Simulation summary

Zr2ZnC (R-3m) by HSEsol → calculated bandgap 0.0 eV
chalcopyrite AgGaS2 (I-42d), +3% biaxial strain in the (110) plane by GGA-PBEsol (remark: doubtful: two programs disagree under PBEsol) → calculated bandgap 0.8 eV [measured: unstrained AgGaS2 (chalcopyrite, I-42d): band gap 2.68 eV]
Ti6RhTe2 (P-62m) by GGA-PBEsol → heat of formation -0.5 eV atom⁻¹
D03 Fe3Ga (Fm-3m) by r²SCAN (remark: doubtful) → lowest optical phonon frequency at Γ (imaginary shown as negative) 165.7 cm-1
TFE (P2_1/c), P = 4 GPa by HSE06+D3 → V/N 11 Å^3/atom
Ba2IrCu (R3m) by GGA-PBEsol (remark: doubtful) → e-ph resistivity at 300 K (I ∥ ab) 32.46 micro-ohm cm, c-axis resistivity due to electron-phonon scattering at 300 K 14.38 micro-ohm cm, electron-phonon coupling constant λ 0.084, average distance an electron travels between collisions at 300 K 26.40 nm
Cs2OsO2F4 (C2/m) by GGA-PBEsol → Debye temperature from elastic constants 170.1 K
rhombohedral Bi (R-3m), -1.6% biaxial strain in the (11-20) plane by PET-OMat-S (machine-learned potential) → lowest optical phonon frequency at Γ (imaginary shown as negative) 75.49 cm-1